Al$_2$O$_3$/4H-SiC(0001), C atom (bonded to 4 Si at 1.89 to 1.91 Å; 5.9 Å into the 4H-SiC from the interface at the C face (000-1) of 4H-SiC) in a stack by r2SCAN ΔSCF on HSE06 geometries (remark: atoms' shifts narrowly missed their lab check; one small model of the interface) => core-level C 1s binding-energy shift (relative to the mean line inside the 4H-SiC) 0.03 eV
extra rubidium atom in fluorosilicate glass (SiOF) with F content of 7%, Fermi level at mid-gap by DFT-r2SCAN (remark: not checked against measurements; the glass is a bond-switching model) => most stable charge state 1 e
α-cristobalite SiO$_2$(101) with a single-silanol density of 4.9 nm⁻², band of the O-H stretch of weakly hydrogen-bonded OH bonded to Si (the higher in wavenumber of 2 such; one mode per cell) at the reacting site before the step O-MoCl4* + H2O → O-MoCl3(OH)* + HCl (earlier: MoCl5 binds at O-H and loses Cl as HCl), 1.6 nm² cell by DFT-PBEsol (remark: such values missed their lab check in r2SCAN+rVV10) => harmonic wavenumber 3494 cm-1
m-hafnium oxide, $\mathrm{Ta_{i}}$ defect, charge +1, atom: O with 1 Ta at 2.08 Å and 3 Hf at 2.12 to 2.19 Å, 2.1 Å from the defect by PBEsol ΔSCF on r2SCAN geometries (remark: such values missed their lab check) => core-level O 1s binding-energy shift (relative to the same site in the perfect crystal) 0.79 eV, core-level O 1s binding-energy shift (relative to the mean over O's sites in the perfect crystal) 0.55 eV
polycrystalline CsCl-type RhAl interconnect line with a 1 nm nonconducting liner, trench twice as deep as wide, 295 K, diffuse walls, grains as long as the conductor is wide by r2SCAN + a Boltzmann-Landauer line model (remark: not checked against measurements; some of the line model's inputs missed their lab checks; the comparison may favor copper; the grain boundaries' resistance may not be converged) => ratio of its resistance to that of a Cu line with a 1 nm liner (10 nm wide trench) 7.53, ratio of its resistance to that of a Cu line with a 1 nm liner (20 nm wide trench) 6.66, ratio of its resistance to that of a Cu line with a 1 nm liner (50 nm wide trench) 5.33
amorphous InGaZnO4, O atom (bonded to 3 In and 1 Zn; 3.11 Å from the defect) at an O vacancy holding two H (charge +2; as one H on metal and a hydroxyl; the missing O was bonded to 2 In and 1 Zn; nearest metals In at 2.0 Å, In at 2.3 Å, Zn at 2.7 Å, Ga at 3.4 Å and Ga at 3.6 Å) by LAK on r2SCAN geometries (remark: such values missed their lab check; a learned potential made the glass; the structure isn't a minimum in HSE06) => quadrupole coupling C_Q of ¹⁷O -1.36 MHz
tetragonal zirconia, $\mathrm{Si_{O}}$ defect by DFT-r2SCAN (remark: this charge state isn't settled) => local moment on the Si atom (charge -3, in its PAW sphere) 0.01 μB
fcc Cu(100) with an ordered adlayer of one H atom per primitive surface cell, primitive surface cell by DFT-r2SCAN (remark: not checked against measurements; the layer's order was imposed; the layer has no moiré or disorder to scatter from) => fraction of electrons reflected into another band 0.00
molecular O$_2$ at an interstitial site in a-In-Zn-O (In:Zn atomic ratio 1:2), at a site beside a void where it rests at charge 0 as a triplet O2 molecule, with O bonded to no metal, and O bonded to no metal by HSE06 (relaxed in HSE06) (remark: a learned potential made the glass; not checked against measurements, and a related check on crystals missed; one site in one model) => effective correlation energy U -0.15 eV
amorphous indium gallium zinc oxide with an atomic ratio of In:Ga:Zn = 5:1:6, H atom (neighbours Zn at 1.65 Å (which has 3 O), In at 1.88 Å (5 O); nearest O at 2.44 and 2.66 Å) at an O vacancy holding one H (charge 0; as H on metal; the missing O was bonded to 1 In and 3 Zn; nearest metals Zn at 1.9 Å, Zn at 2.0 Å, In at 2.2 Å, Zn at 2.2 Å and Zn at 3.1 Å) by HSE06 on r2SCAN geometries (remark: not checked against measurements; a learned potential made the glass; it may ionize in a larger cell; this form is never the stable one in HSE06) => isotropic ¹H hyperfine coupling 23.8 MHz, principal ¹H hyperfine value (smallest in size) 21.7 MHz, principal ¹H hyperfine value (middle in size) 22.1 MHz, principal ¹H hyperfine value (largest in size) 27.6 MHz
Mo (110), bare, reaction Mo(MeCp)(CO)2(NO) → O* + C8H7MoNO2* (Mo(MeCp)(CO)2(NO) = dicarbonyl(methylcyclopentadienyl)(nitrosyl)molybdenum) at a full inhibitor layer of acetylacetone (enol) (bound by Hacac → C5H7O2* + ½ H2; 3.3 per nm²), 1.54 nm² cell by r2SCAN+rVV10 (remark: the inhibitors move aside, over an unknown barrier) => Bader charge of the reacting N atom at the transition state -0.85 e, Bader charge of the reacting O atom at the transition state -0.87 e
gaseous MnCl⁻, sextet, anion of: manganese monochloride by ωB97X-D3(BJ) => Mn-Cl distance 2.385 Å
Ru_Ti defect 1.8 Å beneath the Si-terminated (111) surface of C54-TiSi$_2$, axes a < b < c by RPBE on rescaled rev-vdW-DF2 geometries (remark: the same calculation in rev-vdW-DF2 missed its lab check on pure metals; the clean surface is partly reconstructed) => substitution energy (Ru taken from solid Ru, Ti returned to solid Ti) 0.68 eV, segregation energy (from the like site 4.7 Å deep, negative if this site is favored) 0.08 eV
AlIn$_3$As$_4$ (space group P$\bar{4}$3m), $\mathrm{Sn_{In}}$ defect, an ordered alloy, with the pure elements as reservoirs by rev-vdW-DF2 with HSE06 band edges (remark: not checked against measurements) => formation energy with Fermi level in mid gap 0.21 eV, most stable charge with Fermi level in mid gap 1 e
rock salt tantalum carbide (space group Fm$\bar{3}$m), $\mathrm{Ge_{Ta}}$ defect by DFT-PBEsol (remark: not checked against measurements) => change in formation energy at a hydrostatic volume change of -1.5% 4 meV, change in formation energy at a hydrostatic volume change of +1.5% -14 meV, change in formation energy at -2% biaxial strain in the (001) plane -30 meV, change in formation energy at +2% biaxial strain in the (001) plane -53 meV, change in formation energy at -1% strain under uniaxial stress along [100] 1 meV, change in formation energy at +1% strain under uniaxial stress along [100] -9 meV
Cu2ZrIn (space group Fm-3m), r2SCAN structure by HSE06 + Boltzmann transport with a constant mean free path (remark: the same calculation in r2SCAN missed its lab check) => apparent carrier density from the size of the mean Hall coefficient at 295 K 3.08 ×10²² cm⁻³, Hall mobility at 295 K per nm of mean free path 1.53 cm²/(V s)
amorphous indium gallium zinc oxide with an atomic ratio of In:Ga:Zn = 1:3:2, O atom (bonded to 1 In and 2 Ga; 2.48 Å from the defect) at an O vacancy (charge +2; the missing O was bonded to 1 In, 1 Ga and 1 Zn; nearest metals In at 2.4 Å, Zn at 2.4 Å, Ga at 3.2 Å, Ga at 3.3 Å and In at 3.4 Å) by DFT-r2SCAN (remark: such values missed their lab check; a learned potential made the glass; includes a lasting rearrangement of the glass) => quadrupole coupling C_Q of ¹⁷O 6.71 MHz, field-gradient asymmetry η 0.56
the gas-phase dissociative ionization e⁻ + LuI2 → LuI⁺ + I + 2 e⁻ by B2GP-PLYP-D3(BJ)//ωB97X-D3(BJ) (remark: not checked against measurements) => thermochemical threshold energy at 0 K 9.89 eV
4H-SiC (space group P63mc), interstitial W, 4H polytype, charge 0, atom: Si with 4 C at 1.78 to 2.02 Å and 1 W at 2.24 Å, 2.2 Å from the defect by DFT-r2SCAN => Bader charge of Si (ground state) 2.60 e, change in the Bader charge of Si (from the perfect crystal) -0.13 e
gas-phase dissociative ionization e⁻ + InMe(nPr) → InMe + nPr⁺ (rearranged) + 2 e⁻ by PBE0-D3(BJ)//ωB97X-D3(BJ) (remark: not checked against measurements) => thermochemical threshold energy at 0 K 8.12 eV
4H-SiC (P63mc) with Al on 2.78% of the C sites (1.3×10²¹ cm⁻³), periodic array of neutral dopants, site beside 4 Si (quasi-cubic), at the undoped r2SCAN lattice, site symmetry 3m, no spin-orbit coupling by DFT-r2SCAN (remark: not checked against measurements; another form is close in energy, and other methods may prefer it) => calculated mean energy of the second-lowest majority-spin impurity band in the gap (above the valence band edge) 1.22 eV, calculated bottom of the second-lowest majority-spin impurity band in the gap (above the valence band edge) 0.95 eV, calculated top of the second-lowest majority-spin impurity band in the gap (above the valence band edge) 1.51 eV, filling of the second-lowest majority-spin impurity band in the gap 100 %, share on Al of the second-lowest majority-spin impurity band in the gap 20 %, share on Al's neighbors of the second-lowest majority-spin impurity band in the gap 30 %
bixbyite indium oxide, ($\mathrm{H_{i}}$ + $\mathrm{Si_{In}}$) complex, charge +2, C1 symmetry, local vibrational mode: the 3rd highest of 7, a bend or wag of H across its bond to O by DFT-r2SCAN => share of the mode's kinetic energy (on the defect's H) 0.94, share of the mode's kinetic energy (on an O 0.98 Å from the defect's H) 0.04, angle of the motion from a ⟨110⟩ direction (for the defect's H) 7 degrees
amorphous Si3N4 with 4.3 NH2 and 4.3 NH per nm², reaction PhCOOH → C7H5O2* + H* (by O-H scission, opening one of the surface's Si-N bonds; PhCOOH = benzoic acid), 1.16 nm² cell by r2SCAN+rVV10 (remark: its edge-sharing tetrahedra may be unusually reactive; one patch of a glass that a learned potential made; the slab has a lower form) => length of the new H-N bond in the product 1.01 Å, length of the new O-Si bond in the product 1.72 Å
gas-phase dissociation Hf(MeCp) → Hf + MeCp by CCSD(T)//ωB97X-D3(BJ) (remark: not checked against measurements; spin-contaminated; an atom's spin-orbit lowering may be too small) => bond dissociation energy at 0 K 4.34 eV